formula	case	functional	remark	result
thermal ALD of Co on Co(0001) from CoCp(CO)2, then O2, then NH3	doses: 10 Pa for 2 s then 100 Pa for 10 s then 100 Pa for 10 s, with 5 s purges	a mean-field microkinetic model on r2SCAN+rVV10//rev-vdW-DF2 (worse than guessing on published processes)	this model missed its lab check; the model has no sink for the precursor's carbon, so any that stays limits growth; self-limited growth	net number of Co atoms deposited per unit area per cycle at 300 °C 7.4 atoms/nm²; net number of Co atoms deposited per unit area per cycle at 400 °C 3.8 atoms/nm²
CoSi deposited by thermal ALD on Co/Si-terminated CoSi(100), Co(iPr-amd)2 then Si$_3$H$_8$	doses: 10 Pa for 2 s then 100 Pa for 10 s, with 5 s purges, iPr-amd: N,N'-diisopropylacetamidinate	a mean-field microkinetic model on rev-vdW-DF2 (worse than guessing on published processes)	this model missed its lab check; growth from the precursor alone may be false; the precursor already loosens a ligand as it lands; the model has no sink for the precursor's carbon, so any that stays limits growth; no growth of CoSi, with solid SiC favoured; that may be false, as this functional puts deposition too far uphill	net number of Co atoms deposited per unit area per cycle at 300 °C 0.00 atoms/nm²; net number of Si atoms deposited per unit area per cycle at 300 °C 0.00 atoms/nm²